Calculated properties

According to HSE06 ΔSCF on r2SCAN+rVV10 geometries, a surface O atom (bonded to 2 Hf; 0.1 Å below the adsorbate-free surface's top heavy atom) beside intact adsorbed RuCp2 on bare monoclinic HfO2(001) (coverage 0.95 per nm²) (remark: its lab check passed, but had no case like this; the surface is metastable, as it has a lower form; a bond of the surface opens) has a BE(O 1s) relative to E_vac of the surface prior to adsorption (single-line experimental calibration) of 534.80 eV and an O 1s BE shift from the substrate signal of -1.25 eV.